Calculated properties

r²SCAN+rVV10 predicts that monolayer ZrSe2 on a polar monolayer of CuBiP2Se6 (√3×√3 on 1×1 cells, rotated by 30°, the polar layer strained to fit, as the polar layer's dipole switches from away from ZrSe2 to toward it) (remark: not checked against measurements) has a change in energy of -0.61 meV/Å², a change in the electrostatic potential step (vacuum above minus below) of 0.569 V, a change in the valence band offset (ZrSe2's edge minus the polar layer's) of -0.273 eV, a change in the conduction band offset (ZrSe2's edge minus the polar layer's) of -0.262 eV and a change in the mean electrostatic potential at ZrSe2's atoms relative to the polar layer's of 0.281 V.